Simulation summary

At the HSE06 on r2SCAN+rVV10 geometries level, 2H-MoS2 (P63/mmc) with Br on 6.25% of the S sites (2.3×10²¹ cm⁻³) (bulk layered crystal, periodic array of neutral dopants, at the undoped r2SCAN+rVV10 lattice, no spin-orbit coupling) (remark: not checked against measurements) shows a Fermi level above the conduction band edge (undoped host with as many electrons in rigid bands) of 0.186 eV and a density of states at the Fermi level (undoped host with as many electrons in rigid bands) of 1.8e+22 per eV per cm³.

According to DFT (r2SCAN), P-substituted 4H-SiC (P63mc, dopant concentration 7.6×10²⁰ cm⁻³, 1.56% of C positions) (neutral impurity under periodic boundary conditions, hexagonal-layer site surrounded by 4 Si, site-symmetry group 3m, cell held at the undoped r2SCAN lattice, without spin-orbit coupling) (remark: not checked against measurements; another form is close in energy, and other methods may prefer it) has a Fermi level above the conduction band edge of 0.301 eV.

According to LAK on r2SCAN geometries, a 3C-SiC crystal (F-43m) with 1.5×10²¹ phosphorus atoms per cubic centimeter incorporated on 3.12% of its carbon sites (regularly spaced neutral dopants, constrained to the pristine r2SCAN cell, no SO coupling) (remark: not checked against measurements) has a Fermi level above the conduction band edge (undoped host with as many electrons in jellium) of 0.631 eV.

At the DFT (r2SCAN) level, InAs (F-43m) with S on 3.7% of the As sites (6.6×10²⁰ cm⁻³) (periodic array of neutral dopants, at the undoped r2SCAN+rVV10 lattice, no spin-orbit coupling) (remark: not checked against measurements; the Fermi level is uncertain; the sampled k-points may miss some valleys) shows a Fermi level above the conduction band edge of 1.370 eV.

At the LAK on r2SCAN geometries level, InAs (F-43m) with Si replacing 3.7% of the In atoms (6.6×10²⁰ cm⁻³) (neutral dopants in a periodic supercell, lattice constants fixed at the undoped r2SCAN+rVV10 values, without SOC) (remark: not checked against measurements) shows a Fermi level above the conduction band edge (undoped host with as many electrons in rigid bands) of 1.214 eV and a density of states at the Fermi level (undoped host with as many electrons in rigid bands) of 3.6e+21 per eV per cm³.

At the TASK on r2SCAN geometries level, In2O3:Hf (Ia-3, 6.25% of In sites, [Hf] = 1.9×10²¹ cm⁻³) (neutral impurity under periodic boundary conditions, site surrounded by 6 O, site-symmetry group 2, cell held at the undoped r2SCAN lattice, without spin-orbit coupling) (remark: not checked against measurements; another form is close in energy, and other methods may prefer it) shows a Fermi level above the conduction band edge of 1.509 eV.

According to LAK on r2SCAN geometries, rhombohedral (R3m) InGaZnO4 in which 4% of the Ga is replaced by Hf ([Hf] = 4.9×10²⁰ cm⁻³) (non-SOC calculation, crystal with distinct Ga and Zn layers, ordered array of charge-neutral dopants, undoped lattice constants from r2SCAN) (remark: not checked against measurements) has a Fermi level above the conduction band edge (undoped host with as many electrons in rigid bands) of 0.762 eV and a density of states at the Fermi level (undoped host with as many electrons in rigid bands) of 1.2e+21 per eV per cm³.

At the TASK on r2SCAN geometries level, In2O3 in the Ia-3 structure with 3.12% substitution of In by W (9.5×10²⁰ cm⁻³) (neutral impurity under periodic boundary conditions, site surrounded by 6 O, site-symmetry group 2, cell held at the undoped r2SCAN lattice, without spin-orbit coupling) (remark: not checked against measurements; another form is close in energy, and other methods may prefer it) shows a Fermi level above the conduction band edge (undoped host with as many electrons in jellium) of 1.119 eV.

According to TASK on r2SCAN geometries, a 3C-SiC crystal (F-43m) with 1.5×10²¹ antimony atoms per cubic centimeter incorporated on 3.12% of its silicon sites (regularly spaced neutral dopants, constrained to the pristine r2SCAN cell, no SO coupling) (remark: not checked against measurements) has a Fermi level above the conduction band edge (undoped host with as many electrons in rigid bands) of 0.688 eV and a density of states at the Fermi level (undoped host with as many electrons in rigid bands) of 3.7e+21 per eV per cm³.

According to LAK on r2SCAN geometries, GaAs (F-43m) with Sn replacing 3.7% of the Ga atoms (8.1×10²⁰ cm⁻³) (regularly spaced neutral dopants, constrained to the pristine r2SCAN cell, no SO coupling) (remark: not checked against measurements) has a Fermi level above the conduction band edge (undoped host with as many electrons in rigid bands) of 0.620 eV and a density of states at the Fermi level (undoped host with as many electrons in rigid bands) of 5.5e+21 per eV per cm³.

According to LAK on r2SCAN geometries, In2O3:Zr (Ia-3, 6.25% of In sites, [Zr] = 1.9×10²¹ cm⁻³) (neutral impurity under periodic boundary conditions, site surrounded by 6 O, site-symmetry group 2, cell held at the undoped r2SCAN lattice, without spin-orbit coupling) (remark: not checked against measurements; another form is close in energy, and other methods may prefer it) has a Fermi level above the conduction band edge (undoped host with as many electrons in jellium) of 1.660 eV.

At the LAK on r2SCAN geometries level, P6_3mc GaN with a substitutional Sn_Ga concentration of 6.1×10²⁰ cm⁻³ (1.39% of Ga sites) (regularly spaced neutral dopants, constrained to the pristine r2SCAN cell, no SO coupling) (remark: not checked against measurements) shows a Fermi level above the conduction band edge of 0.886 eV.